Simulation summary

PBEsol gives Zr3MnAl3Si2 [P-62m] (remark: without LO-TO splitting) an ω<sub>max</sub>(Γ) of 387 cm⁻¹.

N12 gives a neutral Ge vacancy (site 7 of 10) in Ge<sub>5</sub>Si<sub>2</sub> [Cm, No. 8] (42-atom cell) (remark: doubtful) a net μ<sub>spin</sub> per cell of 0.253 μB and a highest spin magnetic moment among all atomic sites of 0.049 μB.

r2SCAN gives MgCd<sub>6</sub>Te<sub>7</sub> [Imm2, No. 44] a lattice parameter along the a axis of 4.633 angstrom, a lattice constant b of 32.39 angstrom and a lattice constant c of 6.536 angstrom.

MACE-MPA-0 (machine-learned potential) gives BaFeSi3 [I4mm] a shear modulus (VRH average) of 50.27 GPa, an E<sub>VRH</sub> of 130.4 GPa, a single-crystal elastic constant C11 of 172.5 GPa, a single-crystal elastic constant C12 of 58.11 GPa, a single-crystal elastic constant C13 of 80.16 GPa and a single-crystal elastic constant C33 of 187.2 GPa.